First-principles data

DFT (PBEsol) predicts that tantalum disilicide in No. 63 has a density of states within about 0.2 eV of the Fermi level of 0.424 states/eV per atom, a Drude plasma energy (mean over directions) of 4.675 eV and a resistivity times mean free path, ρλ (mean over directions) of 12.77 10⁻¹⁶ Ω m². As measured, TaSi2 (P6222) has a plasma energy of 2.7 eV (optical). DFT-LDA gives InBPSb in No. 25 a density of states within about 0.2 eV of the Fermi level of 0.237 states/eV per atom. r2SCAN meta-GGA predicts that Ti4GaN2S in P-6m2 has a density of states within about 0.2 eV of the Fermi level of 0.497 states/eV per atom. HSE06 hybrid DFT predicts that Ag6InSb in P-6m2 has a density of states within about 0.2 eV of the Fermi level of 0.193 states/eV per atom. MS-B86bl predicts that YZrInAl in P4mm has a density of states within about 0.2 eV of the Fermi level of 0.765 states/eV per atom and a mean Fermi velocity of 3.249 10⁵ m/s. r2SCAN meta-GGA gives AlB3P2As2 in No. 156 (-2% isotropic strain within the (0001) plane) a density of states within about 0.2 eV of the Fermi level of 0.191 states/eV per atom, an energy relative to the unstrained cell of 9.884 meV/atom and a mean in-plane stress, positive in tension of -5.699 GPa. rVV10 gives NbCoMo4 in No. 35 a density of states within about 0.2 eV of the Fermi level of 0.780 states/eV per atom. r2SCAN+rVV10 predicts that RuCoNiAl3 in No. 99 (-1% isotropic strain within the (001) plane) has a density of states within about 0.2 eV of the Fermi level of 0.346 states/eV per atom, an energy relative to the unstrained cell of 2.722 meV/atom and a mean in-plane stress, positive in tension of -3.706 GPa. HSE06 hybrid DFT predicts that WNi8 in I4/mmm has a density of states within about 0.2 eV of the Fermi level of 0.553 states/eV per atom. AM05 predicts that Ta2VRh in No. 123 has a density of states within about 0.2 eV of the Fermi level of 0.854 states/eV per atom and a mean Fermi velocity of 3.400 10⁵ m/s. DFT (PBEsol) gives La2PdZnAs2O2 in P-4m2 (+2.4% biaxial strain in the (110) plane, other dimensions held) a density of states within about 0.2 eV of the Fermi level of 0.459 states/eV per atom, an energy relative to the unstrained cell of 11.40 meV/atom and a mean in-plane stress, positive in tension of 3.959 GPa. HSE06 hybrid DFT gives NbIrTiAl in No. 216 (at the lattice parameters of NbIrCuAl) a density of states within about 0.2 eV of the Fermi level of 0.085 states/eV per atom, a spin polarisation near the Fermi level of 57.26 % and a largest spin moment on one atom of 1.775 μB. WC gives ScHfTi2C4 in P2/m a density of states within about 0.2 eV of the Fermi level of 0.284 states/eV per atom. r2SCAN+SOC gives Ti3Ag in No. 223 a density of states within about 0.2 eV of the Fermi level of 1.099 states/eV per atom. DFT (PBEsol) predicts that NbO-type tungsten mononitride has a density of states within about 0.2 eV of the Fermi level of 0.288 states/eV per atom, a Drude plasma energy (mean over directions) of 5.627 eV and a resistivity times mean free path, ρλ (mean over directions) of 10.79 10⁻¹⁶ Ω m². r2SCAN meta-GGA gives CrAl2 in No. 191 a density of states within about 0.2 eV of the Fermi level of 0.606 states/eV per atom and a mean Fermi velocity of 2.672 10⁵ m/s. HSE03 gives Ti2Pt in No. 139 a density of states within about 0.2 eV of the Fermi level of 0.450 states/eV per atom and a mean Fermi velocity of 6.138 10⁵ m/s. DFT-LDA gives D022 vanadium trialuminide (+0.8% uniaxial deformation along [100]) a density of states within about 0.2 eV of the Fermi level of 0.250 states/eV per atom, a mean Fermi velocity of 2.000 10⁵ m/s, an energy relative to the unstrained cell of 0.554 meV/atom and a uniaxial stress, positive in tension of 1.583 GPa. DFT-LDA gives ZrTi2AgN in P4/mmm (+2% uniaxial strain along [110], other dimensions held) a density of states within about 0.2 eV of the Fermi level of 0.914 states/eV per atom, an energy relative to the unstrained cell of 5.553 meV/atom and a uniaxial stress, positive in tension of 5.859 GPa. r2SCAN meta-GGA predicts that Y3TaN4 in No. 65 (at the lattice parameters of Sc3TaN4) has a density of states within about 0.2 eV of the Fermi level of 0.181 states/eV per atom. r2SCAN meta-GGA gives TiZrNi2 in No. 38 a density of states within about 0.2 eV of the Fermi level of 0.587 states/eV per atom, a mean Fermi velocity of 2.904 10⁵ m/s, a Drude plasma energy (mean over directions) of 3.345 eV and a resistivity times mean free path, ρλ (mean over directions) of 15.89 10⁻¹⁶ Ω m². r2SCAN meta-GGA predicts that Hf2SSe2Te in No. 156 has a density of states within about 0.2 eV of the Fermi level of 0.174 states/eV per atom. vdW-DF-cx gives Sc3Ir2In3 in No. 189 (at the lattice parameters of Ti3Ir2In3) a density of states within about 0.2 eV of the Fermi level of 0.598 states/eV per atom. rSCAN predicts that iridium monoboride in No. 129 has a density of states within about 0.2 eV of the Fermi level of 0.298 states/eV per atom and a mean Fermi velocity of 5.739 10⁵ m/s. HSE06 hybrid DFT gives Sr2AuAl in No. 160 a density of states within about 0.2 eV of the Fermi level of 0.662 states/eV per atom and a mean Fermi velocity of 4.522 10⁵ m/s. optB86b-vdW gives Sc4As3Se in No. 65 a density of states within about 0.2 eV of the Fermi level of 0.256 states/eV per atom. LDA (VWN) predicts that Pt2CuIn in No. 225 has a density of states within about 0.2 eV of the Fermi level of 0.454 states/eV per atom and a mean Fermi velocity of 7.234 10⁵ m/s. HSE06 hybrid DFT gives Sn2GeSi in Pmm2 a density of states within about 0.2 eV of the Fermi level of 0.015 states/eV per atom. DFT (PBEsol) predicts that Nb4N5 in No. 87 (-0.8% isotropic strain within the (001) plane) has a density of states within about 0.2 eV of the Fermi level of 0.202 states/eV per atom, an energy relative to the unstrained cell of 2.880 meV/atom and a mean in-plane stress, positive in tension of -5.428 GPa. HSEsol+SOC predicts that Mo3SSe2Te3 in No. 156 has a density of states within about 0.2 eV of the Fermi level of 0.250 states/eV per atom. rMS-RPBEl predicts that YMoGe in No. 129 has a density of states within about 0.2 eV of the Fermi level of 0.675 states/eV per atom, a spin polarisation near the Fermi level of -37.50 % and a largest spin moment on one atom of 0.162 μB. SCAN+rVV10 predicts that Zr4GaSnN2 in No. 187 has a density of states within about 0.2 eV of the Fermi level of 0.434 states/eV per atom.